Ag$_2$AlBS$_4$ (space group P222$_1$, no. 17) | r2SCAN | E$_f$ -0.60 eV per atom